Computed values

An O atom (bonded to 2 In and 1 Zn; 3.22 Å from the defect) at interstitial H (charge -1; as H on metal; nearest metals In at 1.8 Å, Zn at 2.2 Å, Zn at 2.5 Å, Zn at 3.2 Å and In at 3.3 Å) in non-crystalline In–Ga–Zn oxide with [In]:[Ga]:[Zn] = 5:1:6 was studied in LAK on r2SCAN geometries (remark: such values missed their lab check; a learned potential made the glass; usually not the lowest form at this charge), where its nuclear quadrupole coupling constant C_Q of ¹⁷O equals 2.72 MHz. An O atom (bonded to 1 In and 2 Ga; 3.87 Å from the defect) at interstitial H (charge -1; as a hydroxyl; nearest metals Zn at 2.4 Å, In at 2.5 Å, In at 2.5 Å, In at 2.6 Å and In at 2.9 Å) in amorphous In-Ga-Zn oxide (In:Ga:Zn = 2:3:1) was studied in HSE06 on r2SCAN geometries (remark: such values missed their lab check; a learned potential made the glass; metals trap two of the electrons, and in HSE06 such forms are almost never as stable as charge +1; includes a lasting rearrangement of the glass), where its nuclear quadrupole coupling constant C_Q of ¹⁷O equals 5.97 MHz.